Simulation summary

According to r2SCAN, CdPtSn₂O₆ [Cmmm] (uniaxially strained by +1.5% along [001], zero transverse strain) has an average nearest-neighbor distance of 2.070 Å, a shortest O–X distance (X in the first shell) of 2.007 Å and a largest O–ligand distance in the first coordination shell of 2.360 Å. At the PBEsol level, CuHg2GaS4 [I-4] shows a softest optical mode frequency at q = 0 (negative if unstable) of 36.98 1/cm, an average lattice thermal conductivity at 300 K of 1.718 W m⁻¹ K⁻¹, a basal-plane (⊥ c) lattice thermal conductivity at T = 300 K of 1.801 W m⁻¹ K⁻¹, a lattice thermal conductivity in the c direction at 300 K of 1.552 W m⁻¹ K⁻¹ and an average lattice thermal conductivity of the isotopically pure crystal at 300 K of 1.726 W m⁻¹ K⁻¹. According to LDA, RbNa₂As [R3̄m] has a ΔHf of -0.37 eV per atom. According to HSE06, ScIrCu [Cmcm] has a ΔHf of -0.60 eV per atom. According to PBEsol, Pt₃AuAl₈ [Pm3̄m] (remark: doubtful) has an E_mix (ref. AuAl₂ and PtAl₂, both Fm3̄m) of -2.620 meV per atom. According to HSE06+D3(BJ), CB4Cl6O [R3m] (at 1.5 GPa) has a computed band gap Eg of 5.27 eV. At the HSE06 level, Sr2Ga2Al [Immm] shows a ΔHf of -0.34 eV per atom. According to PBEsol, Ta₂Pd₃Ag [P4mm] (remark: doubtful: the cell is unstable against strain in DFT) has an elastic stiffness c11 of 229.5 GPa, an elastic stiffness c12 of 246.9 GPa, an elastic stiffness c13 of 160.1 GPa, an elastic stiffness c33 of 349.3 GPa and an elastic stiffness c44 of 89.62 GPa. At the MS-PBEl level, Al₂B₄As₅P [Cm] (remark: doubtful: it includes the strain energy of another functional's geometry) shows a ΔHf of -0.06 eV per atom. At the TM level, Sc2IrNi3 [R-3m] (remark: doubtful: it includes the strain energy of another functional's geometry) shows a ΔHf of -0.57 eV per atom. At the PBEsol level, NbTa₂W₃ [P3̄m1] shows a cell volume per atom of 16.5 Å³/atom. At the HSE06+D3(BJ) level, SrHgAsI [R-3m] shows a computed band gap Eg of 0.18 eV. According to HSE06, CoPt₅Cu₆ [P6̄2m] has a computed band gap Eg of 0.00 eV. According to PBEsol, BaCuSn2 [R-3m] has a bulk modulus of 50 GPa. According to vdW-DF2, CaCuO₂ [P4/mmm] has a highest zone-center phonon frequency of the computed cell of 535.1 1/cm. According to PBEsol, Ba3NiO4 [I4/mmm] (on the lattice of Ba3PtO4) has a softest optical mode frequency at q = 0 (negative if unstable) of 34.38 1/cm.